Calculated properties

dissociation of adsorbed SiHCH3 to adsorbed CH3 and SiH on Si-terminated HfSi(210) (lattice constants b < c < a) by optB88-vdW//rev-vdW-DF2 (remark: the same calculation in rev-vdW-DF2 missed its lab check) → E_TS − E_IS, with the adsorbed reactant as initial state 1.05 eV
the reaction Co(iPr-amd)2* → Co(iPr-amd)* + iPr-amd* on Co/Si-terminated CoSi(100) precovered with 20.5 Co per nm², 1.56 nm² cell, iPr-amd: N,N'-diisopropylacetamidinate by optB88-vdW//rev-vdW-DF2 (remark: the same calculation in rev-vdW-DF2 missed its lab check on clean surfaces' barriers; only an estimate, as no saddle converged) → E_TS − E_IS, with the adsorbed reactant as initial state 1.08 eV, transition-state energy relative to the gas-phase reactant -4.00 eV
N2H4* → 2 NH2* on acac-precovered Mo(110) (2.3 acac/nm²), 1.75 nm² cell, acac: acetylacetonate by rev-vdW-DF2 (remark: this method missed its lab check on clean surfaces' barriers; the layer has a lower arrangement that the search missed) → E_TS − E_IS, with the adsorbed reactant as initial state 0.42 eV
reaction Rh(EtCp)(chd)* → Rh(cyclo[CH2CHCHCHCHCH])(EtCp)* + H* on Rh(111) precovered with 1.3 (EtCp) per nm², 1.57 nm² cell, chd: 1,3-cyclohexadiene by r2SCAN+rVV10//rev-vdW-DF2 (remark: the same calculation in rev-vdW-DF2 missed its lab check on clean surfaces' barriers; the slab's lower magnetic state isn't used) → E_TS − E_IS, with the adsorbed reactant as initial state 0.77 eV, difference in gas-referenced transition-state energy between the covered and clean surfaces (covered − clean) 0.32 eV
reaction Al(EtCp)* → Al* + (EtCp)* on Al/Ru-terminated RuAl(110) by RPBE//rev-vdW-DF2 (remark: the barrier may be too low, as DFT didn't follow the whole path; DFT didn't follow the whole path) → E_TS − E_IS, with the adsorbed reactant as initial state 1.03 eV, transition-state energy relative to the gas-phase reactant -1.06 eV
Si2Cl6* → 2 SiCl3* at the Si-terminated NiSi2(111) surface covered beforehand by 5.2 CO per square nanometre, periodic surface cell of 1.15 square nanometres by r2SCAN+rVV10//rev-vdW-DF2 (remark: the same calculation in rev-vdW-DF2 missed its lab check on clean surfaces' barriers; only an estimate, as no saddle converged) → E_TS − E_IS, with the adsorbed reactant as initial state 1.23 eV, transition-state energy relative to the gas-phase reactant 0.58 eV
reaction H2O2* → 2 OH* on Ir(111) precovered with 2.5 Me-amd per nm², 1.61 nm² cell, Me-amd: N,N'-dimethylacetamidinate by rev-vdW-DF2 (remark: this method missed its lab check on clean surfaces' barriers) → E_TS − E_IS, with the adsorbed reactant as initial state 0.14 eV, E_a of the reverse step, with the products adsorbed apart as the reference 2.37 eV
migration of the cyclic ligand from Ti(cyclo[CCHCHCHCH])* onto the Si/Ti-terminated Ti5Si3(0001) surface, leaving a bare Ti adatom by rev-vdW-DF2 (remark: this method missed its lab check; the program warned about an electronic state; the saddle has no imaginary mode on a rigid slab) → E_TS − E_IS, with the adsorbed reactant as initial state 0.75 eV